formula; space group; theory; G-modulus [GPa]; modulus of elasticity [GPa]; lab value
Pt2Ga2O7; C2/m; DFT (r2SCAN); 39; 101; -
MoZnGa₃; R3̄m; DFT (r2SCAN); 45; 114; -
V₃NiB₅; Cmcm; DFT (r2SCAN); 200; 486; -
KF; P6₃/mmc; DFT (r2SCAN); 17; 45; "KF (Fm-3m): Young's modulus 41 GPa; KF (rocksalt, Fm-3m): shear modulus 17 GPa"
Ti₅B₄C₃; Cmmm; DFT (r2SCAN); 188; 454; -
Mo₃N₂; R3̄m; DFT-PBEsol; 166; 430; -
K₂HgSnTe₄; I4̄2m; r2SCAN+rVV10; 13; 32; -
Sr₆Ni₅O₁₅; R3̄; r2SCAN+U; 55; 143; -
Ca₃PbTe₄; Pmmm; r2SCAN+rVV10; 26; 65; -
K₅Ni₂O₄F; P4/ncc; r2SCAN+U; 15; 37; -
Na4YSb3Se8; R-3m; DFT (r2SCAN); 25; 63; -
Tl₂SnSb₃O₁₂; P312; r2SCAN+rVV10; 50; 133; -
TaRu₃C; Pm3̄m; r2SCAN+rVV10; 163; 419; -
Hf₃Al₃C; Fd3̄m; DFT (r2SCAN); 90; 223; -
β-MoB2; R-3m; DFT (r2SCAN); 237; 567; MoB2 (phase not stated): Young's modulus 569 GPa
Cu₂Pt₄SiB₂S₁₀; P222₁; DFT (r2SCAN); 43; 114; -
La3Rh2As2O4; I4/mmm; DFT (r2SCAN); 42; 106; -
Hf4Ta3Mo4Os; Amm2; DFT (r2SCAN); 77; 205; -
Cd₄SeS₃; P4̄3m; r2SCAN+rVV10; 16; 43; -
CrF₂; Pnma; r2SCAN+U; 11; 29; -
NiGa; P6/mmm; DFT (r2SCAN); 82; 207; -
Ba₉Cd₄Sb₈Te; Pmc2₁; r2SCAN+rVV10; 20; 50; -
CaGe; Cmcm; DFT-PBEsol; 36; 88; -
Ac₂CuO₄; P4/nmm; r2SCAN+U; 62; 161; -
SrNi₂As₄; I4/mmm; DFT (r2SCAN); 25; 67; -
NaGaTe₃; Pnma; r2SCAN+rVV10; 12; 31; -
B₄O₃N₂; P1; r2SCAN+rVV10; 63; 156; -
CsSrH₃; Pm3̄m; DFT (r2SCAN); 16; 37; -
LaNiGa₂; Cmcm; DFT (r2SCAN); 34; 91; -
K₄(O₂)Cl₂; I4/mmm; r2SCAN+rVV10; 11; 27; -
Pd₂ThS₄; I4₁/a; DFT (r2SCAN); 26; 72; -
RbBaYWO₆; F4̄3m; DFT (r2SCAN); 83; 209; -